1. tetragonal Sr2NbO4 (strontium niobium oxide) (space group I4/mmm), uniaxially strained by +2% along [110]: GGA-PBEsol mean density of states in a window of roughly ±0.2 eV centred on EF 0.403 states/eV per atom, strain-induced change in total energy 2.317 meV/atom, uniaxial stress (tension positive) 2.560 GPa
2. tetragonal CeNi2B2C (cerium nickel borocarbide) (space group I4/mmm): LDA mean density of states in a window of roughly ±0.2 eV centred on EF 0.940 states/eV per atom
3. tetragonal Hf2NbC2N (space group I4mm), at the lattice parameters of Hf2ZrC2N: r²SCAN mean density of states in a window of roughly ±0.2 eV centred on EF 0.291 states/eV per atom, free-carrier plasma energy averaged over all directions 5.683 eV, ħω_p,ab 6.377 eV, bare c-axis plasma frequency ωp,c 3.943 eV, direction-averaged ρλ 11.29 10⁻¹⁶ Ω m², in-plane ρ0 × λ (⊥ c) 9.417 10⁻¹⁶ Ω m²
4. tetragonal CoRh2Au intermetallic (space group I-4m2): rMS-RPBEl mean density of states in a window of roughly ±0.2 eV centred on EF 1.456 states/eV per atom, average Fermi velocity 2.251 10⁵ m/s, spin polarization around the Fermi energy -45.17 %, maximum atom-resolved spin moment 2.151 Bohr magnetons